Simulation summary

compound & space group & system & theory & remark & result \\
\hline
the gas-phase dissociative electron attachment e⁻ + nPrOH → CH3CH2CHOH + H⁻ & - & parent molecule: 1-propanol & r²SCAN-D4//ωB97X-D3(BJ) & not checked against measurements & minimum energy thermochemically required for the reaction at 0 K 3.10 eV \\
NbPd$_{2}$ & Immm & single-crystalline, (100) top surface, in-plane current with I ⟂ [010], specularity parameter p = 0 at all surfaces & r²SCAN + a Boltzmann size-effect model & not checked against measurements; its bulk resistivity comes from a calculation that missed its lab check & resistivity of a 5 nm wide square wire at 295 K 51.7 μΩ-cm; resistivity of a 10 nm wide square wire at 295 K 36.1 μΩ-cm; resistivity of a 20 nm wide square wire at 295 K 28.1 μΩ-cm \\
a-Si$_{3}$N$_{4}$ surface bearing 4.3 NH$_{2}$ groups and 4.3 NH groups per nm² & - & reaction Mo(CO)6 → Mo(CO)5* + CO at a full inhibitor layer of benzenethiol (bound by PhSH + NH2* → C6H5S* + NH3; 3.4 per nm²), less one molecule per cell,, cell footprint 1.16 nm², gas pressure set to 10 Pa & transition-state theory on r²SCAN+rVV10 & not checked against measurements; an unconfirmed saddle; its edge-sharing tetrahedra may be unusually reactive; one patch of a glass that a learned potential made; the slab has a lower form; with estimated vibrations & log10 of the net rate per site in s⁻¹ at 150 °C, for this reaction in the absence of competing ones -12.0; log10 of the net rate per site in s⁻¹ at 250 °C, for this reaction in the absence of competing ones -9.8; log10 of the net rate per site in s⁻¹ at 350 °C, for this reaction in the absence of competing ones -8.3 \\
Si–N bond cleavage by F⁻ in the silicon nitride cluster model Si(NH$_{2}$)$_{3}$-NHSi(NH$_{2}$)$_{3}$ in aqueous solution & - & with 3 extra explicit water molecules and 1 M etchant, via an associative route & ωB97M-V/C-PCM//B3LYP-D4 & this method missed its lab check; ωB97M-V's Si-N barriers are far below those from measured etch rates & ΔG‡(25 °C, largest rise from reactants or any earlier minimum) 84.3 kJ/mol; log10(k$_{Eyring}$/s⁻¹) per bond at 25 °C with 1 mol/L etchant -2.0 \\
gas-phase reaction SiH3(NEtMe) → SiH2(NEtMe) + H & - & - & CCSD(T)//PBE0-D3(BJ) & - & DH_298 (bond dissociation enthalpy) 372.8 kJ/mol \\
4H-carborundum & P6$_{3}$mc & defect pair of a Si vacancy defect and a C vacancy defect, 4H polytype, charge -3, spin 1/2, on the hexagonal site of C and the quasi-cubic site of Si, about Cs symmetry, nucleus: C with 4 Si at 1.88 to 1.90 Å, 1.9 Å from the atom with the most spin, mean of 2 alike & r²SCAN on HSE06 geometries & - & N↑ − N↓ in the atom's Voronoi cell 0.034 electrons \\
monoclinic P21/c ZrO$_{2}$ with 12.5% cation-site Ga doping and 3.12% of O sites vacant for charge compensation & - & lattice-matched to the polar phase's (001) plane under -2% biaxial strain, own minimum-energy orientation, cation disorder from a single Zr$_{28}$Ga$_{4}$O$_{62}$ SQS & r²SCAN+rVV10 & - & cell volume normalised by the number of cation sites 33.50 Å³; mean biaxial stress (tension positive) -6.2 GPa \\
t-phase ZrO$_{2}$ (space group P42/nmc) with 6.25 cation% La and 6.25 cation% Nb & - & zero stress, one Zr$_{28}$La$_{2}$Nb$_{2}$O$_{64}$ special quasirandom structure (SQS) & r²SCAN+rVV10 & this method missed its lab check & average clamped static dielectric constant 44.9; lowest principal static dielectric constant at constant strain 21.6; intermediate principal value of the clamped static dielectric tensor 53.4; largest principal static relative permittivity ε^S 59.9 \\
NiAl & Pm-3m & in compression along [110], other stresses relaxed & r²SCAN & - & compressive Cauchy stress at a compressive strain of 12% 17.0 GPa; compressive Cauchy stress at a compressive strain of 14% 16.4 GPa \\
cleavage of the MoS–S bond in gas-phase MoS$_{2}$ & - & - & r²SCAN-D4//ωB97X-D3(BJ) & not checked against measurements & dissociation energy at 0 K 4.76 eV \\
anatase titanium(IV) oxide & - & substitutional Au on the Ti site & r²SCAN with HSE06 band edges & spin-orbit coupling matters here, and is left out; less sure for a partly filled d or f shell; the host's gap is unsure & (1−/3−) defect level above the top of the valence band 2.59 eV; (1−/3−) defect level below the bottom of the conduction band 1.04 eV \\
tantalum(III) nitride & P$\bar{6}$m2 & vacancy-mediated migration of Ag, on the N sublattice, in a pair with one N vacancy & PBEsol on r²SCAN geometries & the same calculation in r2SCAN missed its lab check; may not be converged with the cell's size; an upper bound & Q at fixed vacancy concentration 2.51 eV \\
Ni substituting for Ru at the Σ3 (112)[1-10] symmetric tilt grain boundary in CsCl-type RuAl & - & one solute atom per 0.87 nm² & RPBE & not checked against measurements & min E$_{seg}$ vs. substitutional solute in bulk RuAl (E$_{seg}$ < 0: segregation favored) -0.01 eV \\
monoclinic zirconium(IV) oxide & - & substitutional Zn on the Zr site, q = -2, defect density 1×10²⁰ cm⁻³, RTA at 300 K, without phonon-carrier scattering & PBEsol (partly with r²SCAN force constants) + T-matrix and Boltzmann transport & the same calculation in r2SCAN missed its lab check on dopants that give free carriers; the defect's scattering is probably a little low; the host's anharmonic force constants fit less well than usual & frequency below which phonons carry 50% of the heat 2.8 THz; MFP below which phonons contribute 50% of the lattice thermal conductivity 15 nm \\
isolated Mg adatom on H-passivated Si(111) with one H per top-layer Si atom & - & unreacted with the surface & PBEsol & the same calculation in r2SCAN+rVV10 missed its lab check & E$_{b}$ = E$_{slab}$ + E$_{atom}$ − E$_{slab}$+atom 0.12 eV \\
Si2ON2 & Cmc21 & Nb on Si's site & HSE06 & this method missed its lab check on levels & ZPL energy for electron capture by the +1 charge state 3.46 eV; d$_{FC}$ (electron capture, initial charge state +1) 0.92 eV; avg. phonon energy (e⁻ capture at q = +1) 110 meV; lower bound on the Huang–Rhys factor S for electron capture in charge state +1 8.3; classical barrier for nonradiative electron capture in the +1 charge state 1.76 eV; vertical emission energy for radiative electron capture by the +1 state 2.54 eV \\
CH$_{2}$CHCHCH$_{2}$O* dissociation to CH$_{2}$CHCHCHO* + H* at the (111) surface of rhodium & - & - & non-spin-polarized r²SCAN+rVV10//rev-vdW-DF2 & the same calculation in rev-vdW-DF2 missed its lab check; these minima needn't be the lowest & E$_{a}$ (forward, from the last local minimum before the TS) 0.135 eV; reverse E$_{a}$ from the product-side minimum next to the TS 0.847 eV \\
amorphous phase of In-Ga-Zn-O with 4:1:1 cation stoichiometry & - & In atom (neighbours O at 2.07, 2.11, 2.16 and 2.21 Å; H at 1.80 Å; nearest metal Ga at 3.03 Å; 1.6 Å from the defect) at an O vacancy holding two H (charge +2; as one H on metal and a hydroxyl; the missing O was bonded to 2 In, 1 Ga and 1 Zn; nearest metals In at 1.6 Å, Ga at 2.4 Å, In at 2.5 Å, Zn at 2.8 Å and In at 3.7 Å) & HSE06 on r²SCAN geometries & such values missed their lab check, which had only other elements; a learned potential made the glass & ¹¹⁵In NQCC (C_Q) -198 MHz; asymmetry parameter of the nuclear quadrupole interaction 0.47 \\
dipolar dissociation (DD) channel e⁻ + ReO$_{2}$H → O⁻ + [Re(O)H]⁺ + e⁻ (gas phase) & - & - & ωB97M-V//ωB97X-D3(BJ) & not checked against measurements; a ground state's spin is unsure & minimum energy thermochemically required for the reaction at 0 K 13.74 eV \\
HfAuGa & P$\bar{6}$m2 & structure optimized with r2SCAN & PBEsol & - & a-axis ρ₀λ figure of merit in the constant-mean-free-path approximation 34.7 ×10⁻¹⁶ Ω m²; resistivity–mean free path product for transport along c, constant-λ approximation 31.2 ×10⁻¹⁶ Ω m²; ρλ product (constant mean free path, from the direction-averaged conductivity) 33.4 ×10⁻¹⁶ Ω m² \\
non-crystalline Al$_{2}$O$_{3}$ carrying 7.2 OH per nm² of surface & - & O atom (bonded to C, and to Al of the surface) of intact adsorbed EtCOOH, surface coverage 0.90 nm⁻² & HSE06 ΔSCF on r²SCAN+rVV10 geometries & one small patch, and a learned potential made the glass; the surface is metastable, as it has a lower form & O 1s XPS binding energy referred to the vacuum level of the surface before adsorption and calibrated to a single measured peak 538.12 eV; ΔE$_{B}$(O 1s) relative to the substrate line 2.13 eV \\
[TiO(C$_{2}$O$_{4}$)(OH)$_{2}$]2- (solvent: water) & - & square pyramidal, singlet, ligand bound by 2 carboxyl O; ligand, in any protonation state: oxalate & ωB97M-V/SMD//B3LYP-D4 with 12 explicit outer waters & - & net IAO charge on the outer-sphere waters -0.50 e \\
Mo(C2H5)F4 adsorbed on Mo(110) & - & - & optB88-vdW//rev-vdW-DF2 & the same calculation in rev-vdW-DF2 missed its lab check; some starts fell apart, so it may be short-lived & formation energy taking Mo(s), CH$_{4}$(g), HF(g) and H$_{2}$(g) as the reference states -3.17 eV \\
single N-for-O substitution in an amorphous oxide with cation composition In:Ga:Zn = 2:3:1 & - & on a host O site, original nearest neighbours Ga (1.84 Å), Ga (1.87 Å) and In (2.07 Å) & r²SCAN & a learned potential made the glass; not checked against measurements, and a related check on crystals missed; one site in one model & (1+/1−) defect level above the top of the valence band 0.52 eV \\